First-principles data

perovskite SrHfO3, (001) film at -2% biaxial strain, space group P21/m, pseudocubic axes a ≤ b by PBEsol (remark: the same calculation in PBEsol on the r2SCAN+rVV10 structure missed its lab check) => optical permittivity along a 4.44, optical permittivity along b 4.42, optical permittivity along c 4.49
CH3O(ads) → CH3(ads) + O(ads) on the Mo(110) surface by r2SCAN+rVV10//rev-vdW-DF2 (remark: the same calculation in rev-vdW-DF2 missed its lab check; a stray imaginary mode, so a lower structure may lie near) => activation barrier from the adsorbed reactant 1.34 eV
Br-atom loss on electron ionization of gaseous IrClBr (products: IrCl⁺ + Br + 2 e⁻) by CCSD(T)//ωB97X-D3(BJ) (remark: not checked against measurements; includes a large, rough spin-orbit shift) => thermochemical threshold energy at 0 K 12.48 eV
gas-phase dissociation Zr(vinyl)Cl3 → Zr(vinyl)Cl2 + Cl by r2SCAN-D4//ωB97X-D3(BJ) (remark: not checked against measurements) => bond dissociation energy at 0 K 4.93 eV
ScAu4 [I4/m], r2SCAN structure by HSE06 => ballistic conductance per area (across the (001) plane) 0.423 ×10¹⁵ S/m², ballistic conductance per area (across the (100) plane) 0.439 ×10¹⁵ S/m², ballistic conductance per area (across the (110) plane) 0.450 ×10¹⁵ S/m², ballistic conductance per area (across the (101) plane) 0.453 ×10¹⁵ S/m², ballistic conductance per area (across the (111) plane) 0.465 ×10¹⁵ S/m²
Ti(CH3C(CH2)CH3)(CH3)Cl2* dissociation to Ti(CH3)Cl2* and CH3C(CH2)CH3* on Al-terminated Al3Ti(110) by rev-vdW-DF2 (remark: the saddle is mainly another motion than the bond's breaking) => Ti-C distance in the transition state (breaking bond) 2.79 Å, magnitude of the transition state's imaginary frequency (rigid slab) 44 cm-1, net Bader charge on the adsorbate in the transition state -2.42 e, zero-point correction to the forward barrier 0.00 eV
2H-MoTe2 [P63/mmc], interstitial Zn by HSE06 (remark: a lower state may be missing; this method missed its lab check) => transition level above valence band (+2/+1) 0.45 eV, transition level below conduction band (+2/+1) 0.75 eV
alpha-quartz SiO2 [P3221], Zn on Si's site, charge -1, spin 1/2, about C2 symmetry, nucleus: Zn with 4 O at 1.84 to 1.86 Å, part of the defect, 1.84 Å from the atom with the most spin by HSE06 (remark: the isotropic part lacks core polarization) => principal ⁶⁷Zn hyperfine value (smallest in size) -43.8 MHz, principal ⁶⁷Zn hyperfine value (middle in size) -49.6 MHz, principal ⁶⁷Zn hyperfine value (largest in size) -99.9 MHz
dication [Al(C5HF6O2)(H2O)4]²⁺ in water, octahedral, singlet, ligand bound by 2 carbonyl O; ligand, in any protonation state: hexafluoroacetylacetonate by B3LYP-D4/C-PCM with no outer waters => shortest bond length from Al to the ligand's carbonyl O 1.873 Å, longest bond length from Al to the ligand's carbonyl O 1.886 Å, shortest bond length from Al to water 1.895 Å, longest bond length from Al to water 1.917 Å
gas-phase DEA reaction CrO2F + e⁻ → CrO2⁻ + F by r2SCAN-D4//ωB97X-D3(BJ) (remark: not checked against measurements; the double hybrid and the other functionals disagree) => thermochemical threshold energy at 0 K 2.86 eV
Cl-atom loss on electron ionization of gaseous WH2Cl3 (products: WH2Cl2⁺ + Cl + 2 e⁻) by ωB97M-V//ωB97X-D3(BJ) (remark: not checked against measurements; a structure keeps a stray imaginary mode) => thermochemical threshold energy at 0 K 11.72 eV
N replacing O in the TiN(001) / a-ZrO2 / TiN(001) stack with 5.2 O atoms per nm² in excess, 2.0 angstrom from the electrode's outer atomic plane at interface no. 1, bonding partners 1 Ti and 2 Zr, 8.6×10¹³ per square centimetre by LAK (remark: one site in one model; not checked against measurements) => formation energy at the electrode's Fermi level (against N2 molecules and O2 molecules) 3.65 eV